Q: What does r²SCAN give for CaLaPdGe2 [C2/m]?
A: The CIELAB lightness L* is 74, the a* value is -2, the CIELAB b* is 2 and the metric chroma C*ab is 3.

Q: What does r²SCAN give for monoclinic La₂Co₃Ru [Cm]?
A: The resistivity–mean free path product along the worst axis is 35.7 ×10⁻¹⁶ Ω m².

Task: estimate the r²SCAN result for NbIrPd [Cmcm].
Answer: unscreened Drude plasma energy 4.45 eV, lowest of the three principal unscreened plasma energies 2.86 eV, lowest plasmon energy 13.10 eV, αs (opaque sample) 41 %, light transmittance τv of a 10 nm layer 14 % and width of the hyperbolic region 0.00 eV

Q: What does r2SCAN+rVV10 give for monoclinic As₂SeS₂ [P2₁/c]?
A: The valence-band density-of-states effective mass is 1.1 m0, the NV (300 K) is 2.8e+19 per cm³ and the ΔE(VB1–VB2) is 0.14 eV.

Q: What does r2SCAN+SOC give for triclinic Rb₄HgP₂S₈ [P1̄]?
A: The VB spin splitting is 0.00 meV, the valence-band spin-splitting constant is 0.00 eV Å, the conduction-band spin splitting is 0.00 meV and the k-linear conduction-band spin-splitting coefficient is 0.00 eV Å.

Task: estimate the r2SCAN+SOC result for cubic Na₆SrBr₈ [Fm3̄m].
Answer: VB spin splitting 0.00 meV, valence-band spin-splitting constant 0.00 eV Å, conduction-band spin splitting 0.00 meV and k-linear conduction-band spin-splitting coefficient 0.00 eV Å

Q: What does r²SCAN give for hexagonal Dy₃Mn₃Ga₂Si [P6̄2m]?
A: The number of 4p electrons per gallium atom in filled states is 2.7, the occupied Ga 4p band centre relative to EF is -1.71 eV, the number of 3p electrons per silicon atom in filled states is 3.5 and the occupied Si 3p band centre relative to EF is -3.03 eV.

Task: estimate the r²SCAN result for orthorhombic Ta₂Nb₃Fe [Cmmm].
Answer: Drude plasma frequency 5.37 eV, √⟨v_F²⟩ 4.66 ×10⁵ m/s, interconnect figure of merit ρλ 8.56 ×10⁻¹⁶ Ω m², ħω_p,min 4.19 eV, ωp,max 6.43 eV and ρ0λ along the best axis 6.15 ×10⁻¹⁶ Ω m²